DFT results

r²SCAN predicts that the H_O defect, a single H in place of O, in a-InGaZnO4 (+1 charge state, H–Ga bond length 1.57 Å, shortest H···O distance 2.77 Å) (remark: a learned potential made the glass; this method's wavenumbers just missed their lab check) has a highest harmonic vibrational frequency of H of 1809 cm⁻¹ and a Bader atomic charge of H of -0.41 e.